Simulation summary

Task: estimate the RPBE result for Zr substituting for Ni at the Σ5 (310)[001] symmetric tilt grain boundary in NiAl with the CsCl structure (solute coverage of one atom per 0.78 nm²) (remark: not checked against measurements).
Answer: segregation energy from a substitutional site in bulk NiAl (negative if bound) (most stable site) -2.26 eV